Simulation summary

Calculations on Lu$_2$Ba$_2$O$_5$ in P4/mmm, no. 123 (biaxially strained by -1.5% in the (001) plane) with r²SCAN+D4 yield an ε$_∞$ (isotropic average) of 4.039, a mean long-wavelength refractive index of 2.010 and a n$_e$ − n$_o$ of 0.029.
With DFT (PBEsol), we obtain for Na$_2$HgCl$_4$ (sodium tetrachloromercurate(II)) in Cmmm, no. 65 an ε$_∞$ (isotropic average) of 3.060 and a mean long-wavelength refractive index of 1.749.